[optB88-vdW on rev-vdW-DF2 geometries] (100) face of bare copper, ordered monolayer of the phosphonic acid C4H11O3P (R-PO(OH)2 → RPO3H* + ½ H2, R = butyl) (remark: not checked against measurements; a small difference, which magnifies errors): incremental reaction energy per added molecule (3.94 → 4.51 nm⁻², negative if exothermic) = -2.9 eV
[PBE0-D3(BJ)] the gas-phase reaction Ga(NEtMe) → Ga + NEtMe (remark: not checked against measurements): bond dissociation enthalpy at 298 K = 292.4 kJ/mol, entropy of reaction at 298 K and 1 bar = 134 J/(mol K)
[B2GP-PLYP-D3(BJ)//ωB97X-D3(BJ)] gas-phase reaction e + Ru(C6H6) → C6H6⁺ + Ru + 2e (remark: not checked against measurements; an atom's spin-orbit lowering may be too small): 0 K thermochemical limit for the reaction = 11.23 eV
[r2SCAN on r2SCAN+rVV10 geometries] hydroxylated (-111) face of monoclinic-phase HfO2 bearing 2.3 terminal and 2.3 bridging OH groups per square nanometer, Si atom (bonded to 4 O, and to 2 O of the surface) of intact adsorbed Si(OEt)4, adsorbed at a surface density of 0.76 × 10¹⁴ per cm²: ground-state q_Bader(Si) = 3.23 e, Bader atomic charge q(Si) in the core-hole final state, hole charge counted = 3.31 e, screening electrons gained by the adsorbate with the core hole (Bader count, which overstates charge transfer) = 0.38
[DD-PBE0 on HSE06 geometries] beta-Si3N4, silicon-site aluminum (AlSi), charge 0, spin 1/2, about Cs symmetry, nucleus: Si with 4 N at 1.69 to 1.76 Å, 3.45 Å from the atom with the most spin, mean of 2 alike: Voronoi spin population of the atom = 0.000 electrons
[LAK on r2SCAN geometries] amorphous In-Ga-Zn-O (In:Ga:Zn = 2:3:1), O atom (bonded to 2 Ga and 1 Zn; 3.03 Å from the defect) at an O vacancy holding one H (charge +1; as H on metal; the missing O was bonded to 1 In and 2 Ga; nearest metals Ga at 2.0 Å, In at 2.0 Å, Ga at 2.4 Å, Ga at 3.5 Å and Zn at 3.5 Å) (remark: such values missed their lab check; a learned potential made the glass): C_Q(¹⁷O) = 4.97 MHz
[HSE06 on r2SCAN geometries] amorphous In-Ga-Zn-O (In:Ga:Zn = 2:1:1), O atom (bonded to 2 In and 1 Zn at 1.90 to 2.15 Å), quenched, defect-free, sample ID 2 (remark: such values missed their lab check; a learned potential made the glass): C_Q(¹⁷O) = 2.73 MHz
[optB88-vdW//rev-vdW-DF2] surface reaction cyclo[CH2CH2CH2CHCHCH](ads) → chd(ads) + H(ads) on W(110), chd: 1,3-cyclohexadiene (remark: not checked against measurements): ΔEr (each adsorbed species calculated separately) = -0.46 eV
[PBE0-D3(BJ)/SMD//B3LYP-D4] aq. reaction forming Sn(OH)3(NH2) plus SnF(OH)3 from HF plus Sn(OH)3(NHSn(OH)3), non-ionized species at 1 mol·L⁻¹ in pure water, solvent not modeled explicitly (remark: checked against only a few measurements; the continuum hydrates HF too weakly): ΔG of reaction (25 °C) = -40.6 kJ/mol
[r2SCAN+rVV10] zinc blende Al0.75Sc0.25N with Mg on 6.25% of the cation sites and compensating vacancies on 2.08% of the N sites, stress-free, one quasi-random Al33Sc12Mg3N47 cell: volume per cation site = 22.92 Å^3
[ωB97M-V/SMD//B3LYP-D4] first intermediate in the aqueous cleavage of the Si-N bond of Si(OH)2-NH in the ring Si(OH)2NH(SiH2NH)3 (a cluster model of silicon nitride) by acid hydrolysis with H3O⁺, 3 further explicit waters, etchant at 1 mol/L, associative path; at this point: adduct: WBI of the Si–N bond to the leaving group = 0.45, partial charge on the central Si from IAO population analysis = 1.81 e, IAO partial charge of the leaving nitrogen atom = -0.94 e
[ωB97X-D3(BJ)] gaseous VCl2⁻, quintet, anion of: vanadium dichloride: Hirshfeld charge of the vanadium atom = -0.10 e, Hirshfeld charge on each Cl atom = -0.45 e, Hirshfeld ρs(V) = 3.85, Hirshfeld Nα − Nβ for each Cl atom = 0.07
[ωB97X-D3(BJ)] gaseous SnH2(OMe)2⁺, doublet, cation of: dihydridodimethoxotin: minimum Hirshfeld α − β electron population of a single OMe ligand = 0.00, highest sum of Hirshfeld atomic spin populations over one methoxido ligand = 0.97
[HSE06 + Boltzmann transport with a constant mean free path] AlB2-type YB2, geometry optimized at the r²SCAN level (remark: not checked against measurements): transverse orbital magnetoresistance ratio averaged over three axes for field times mean free path of 100 T nm = 0.31 %, transverse orbital magnetoresistance ratio averaged over three axes for field times mean free path of 1000 T nm = 17 %, orbital magnetoresistance with field parallel to current (average of three axes, B times mean free path = 100 T nm) = 0.094 %, orbital magnetoresistance with field parallel to current (average of three axes, B times mean free path = 1000 T nm) = 6.3 %
[harmonic transition-state theory on rev-vdW-DF2] the reaction Mo(N(CH3)2)2* → Mo(CH3NCH2)(N(CH3)2)* + H* on Si-terminated hexagonal MoSi2(10-11) (remark: this method missed its lab check on barriers; the barrier may be too low, as DFT didn't follow the whole path): log10 of the rate constant of the forward reaction in s⁻¹ at 200 °C = 5.0, log10 of the rate constant of the forward reaction in s⁻¹ at 300 °C = 6.4, log10 of the rate constant of the forward reaction in s⁻¹ at 400 °C = 7.5, log10 of the reverse rate constant in s⁻¹ at 300 °C, per site at unit coverages = 5.2
[HISS] interstitial Cl in amorphous In-Zn oxide (In:Zn = 5:1), mean over sites, Fermi level at the conduction band minimum, against ½Cl2 (remark: a learned potential made the glass; not checked against measurements): formation energy in charge state -1 = -1.14 eV